Calculated properties

With r²SCAN ΔSCF, we obtain for an In atom (neighbours O at 2.12, 2.17, 2.18, 2.22 and 2.38 Å; H at 1.95 Å; nearest metal In at 3.06 Å; 1.92 Å from the defect) at an O vacancy holding one H (charge +1; as H on metal; the missing O was bonded to 3 In; nearest metals In at 1.9 Å, In at 2.0 Å, In at 2.1 Å, In at 3.6 Å and In at 3.7 Å) in amorphous In-Zn oxide (In:Zn = 5:1) (remark: not checked against measurements; a learned potential made the glass; without the cell's charged background, about 0.2 eV higher per unit of positive charge) an In 3d chemical shift in binding energy, referenced to the average of all In sites in the defect-free film of 0.40 eV.

Calculations on splitting of RuH(PF₃)₃* into RuH(PF₃)₂* + PF₃* on the mixed aluminum/ruthenium-terminated RuAl(110) surface with r²SCAN+rVV10//rev-vdW-DF2 (remark: this method puts whole depositions too far uphill; the slab's lower magnetic state isn't used) yield a reaction energy at infinite separation of the adsorbed species of -0.64 eV.

With DFT-HSE06, we obtain for a B dopant on an Al site next to a H interstitial in AlN (charge 0, spin 1/2, about Cs symmetry, nucleus: Al with 4 N at 1.89 to 1.93 Å, 3.13 Å from the atom with the most spin, mean of 2 alike) (remark: this charge is never the stable one) a ²⁷Al nuclear quadrupole coupling constant (NQCC) of 1.91 MHz, a quadrupole asymmetry parameter of 0.82, a spin density integrated over the atom's Voronoi cell of 0.012 electrons, a Ns↑ − Ns↓ in the atom's PAW sphere of 0.002 electrons, a PAW-sphere p spin population of the atom of 0.003 electrons and a d-orbital spin population in the atom's PAW sphere of 0.002 electrons.

With PBEsol on rescaled r²SCAN geometries, we obtain for TaC (space group Fm-3m) (remark: not checked against measurements) a bulk ballistic G/A along [1-10] (T = 300 K) of 1.08 ×10¹⁵ S/m².

Calculations on an O atom (bonded to 2 In and 1 Ga; to 3 In without the defect; 2.10 Å from the defect) at an O vacancy (charge 0; the missing O was bonded to 2 In and 1 Ga; nearest metals In at 1.7 Å, In at 1.9 Å, Ga at 2.0 Å, In at 3.6 Å and In at 3.8 Å) in amorphous In-Ga oxide (In:Ga = 2:1) with LAK on r²SCAN geometries (remark: such values missed their lab check; a learned potential made the glass) yield a nuclear quadrupole coupling constant C_Q of ¹⁷O of 3.65 MHz.

With r²SCAN on HSE06 geometries, we obtain for a N dopant on an O site next to a Sr dopant on a La site in hexagonal La₂O₃ (charge +3, spin 1/2, on the O site with 4 La at a mean 2.39 Å, about C1 symmetry, nucleus: Sr with 7 O at 2.42 to 2.86 Å and 1 N at 2.66 Å, part of the defect, 2.66 Å from the atom with the most spin) (remark: the isotropic part lacks core polarization) an a_iso(⁸⁷Sr) of -4.33 MHz and a ⁸⁷Sr anisotropic hyperfine coupling b (A∥ = a + 2b) of -0.45 MHz.

Calculations on the reaction O-Cu(hfac)* + H2 → O-CuH* + Hhfac (co-reactant's ligand exchange; following O-H* + Cu(hfac)2 → O-Cu(hfac)* + Hhfac; the grafted Cu is bonded to one O of the surface) on α-cristobalite SiO2(101) with 4.9 single silanols per nm² (1.63 nm² cell) with r²SCAN+rVV10 yield a zero-point vibrational contribution to the activation energy out of the adsorbed precursor state of 0.03 eV, a ZPE correction to the transition state energy, referenced to the separated reactants of 0.10 eV, a zero-point vibrational contribution to ΔE_ads in the pre-reaction state of 0.06 eV and a zero-point vibrational energy (ZPVE) correction to the reaction energy between separated reactants and separated products of 0.17 eV.

With DFT-HSE06, we obtain for a Na dopant on a Cu site next to a H interstitial in cuprite Cu₂O (energetically preferred configuration in each charge state) (remark: it may have changed its form; not checked against measurements) a formation enthalpy change ΔHf of the defect (q = +1, EF = E_VBM) at -1.5% hydrostatic volumetric strain of 62 meV.

With DFT-r2SCAN, we obtain for an In atom (with a share of the trapped electrons; neighbours O at 2.17, 2.17, 2.22 and 2.32 Å; nearest metal Zn at 2.74 Å; 2.77 Å from the defect) at interstitial H (charge -1; as a hydroxyl; nearest metals Zn at 2.4 Å, Zn at 2.5 Å, Zn at 2.7 Å, Zn at 2.8 Å and In at 2.8 Å) in In-Zn-O in the amorphous phase (In:Zn at. ratio 1:5) (remark: not checked against measurements; a learned potential made the glass; it may ionize in a larger cell; metals trap two of the electrons, and in HSE06 such forms are almost never as stable as charge +1; includes a lasting rearrangement of the glass; without the cell's charged background, about 0.2 eV higher per unit of positive charge; with the core hole its sign may differ) an initial-state In 1s core-level binding energy shift relative to the In average in the defect-free film of 0.03 eV and an initial-state chemical shift of the In 1s XPS binding energy from the same atom's defect-free value of -0.03 eV.

With r²SCAN+rVV10, we obtain for the reaction N-Ta(NH2)2(NMe2)2* + NH3 → N-Ta(NH2)3(NMe2)* + HNMe2 (co-reactant's ligand exchange; following N-H* + Ta(NMe2)5 → N-Ta(NMe2)4* + HNMe2 and then N-Ta(NMe2)4* + NH3 → N-Ta(NH2)(NMe2)3* + HNMe2 and then N-Ta(NH2)(NMe2)3* + NH3 → N-Ta(NH2)2(NMe2)2* + HNMe2; the grafted Ta is bonded to one NH of the surface) on β-Si₃N₄(0001) functionalized with 6.0 NH₂ and 6.0 NH per square nanometer (1.50 nm² surface cell) (remark: not checked against measurements) an adsorption energy E_ads of the reactant (negative = exothermic) of -0.45 eV, an energy of reaction ΔEr (reactants and products both separated) of 0.05 eV and a ΔE (separated reactants → adsorbed products, before desorption) of 0.11 eV.

With RPBE on rescaled r²SCAN geometries, we obtain for a free-standing 0.7 nm thick (001) film of Pt2Si (space group I4/mmm) (5 atomic layers, both faces Si-terminated) (remark: this method missed its lab check on elements' work functions) a work function Φ of 4.86 eV.

Calculations on Au on Al's site in α-Al2O3 (space group R-3c) (net spin 1 μB at charge -1 and 0 μB at charge -2) with HISS (remark: such values missed their lab check) yield a reorganisation energy λ for q = -1, starting at the q = -2 equilibrium geometry of 1.59 eV, a HR factor, q = -1, starting at the q = -2 geometry of 67, an energy of the effective phonon mode at charge -1, 1D configuration coordinate for the -1/-2 transition of 19 meV, a reorganisation energy λ for q = -2, starting at the q = -1 equilibrium geometry of 1.91 eV, a HR factor, q = -2, starting at the q = -1 geometry of 88 and an energy of the effective phonon mode at charge -2, 1D configuration coordinate for the -1/-2 transition of 18 meV.